At the GGA-PBEsol level, substitutional Ga on the Cu site (Ga_{Cu}) in stannite-type Cu2HgSiTe4 (1 out of 8) (remark: doubtful) shows a substitutional energy of 0.98 eV.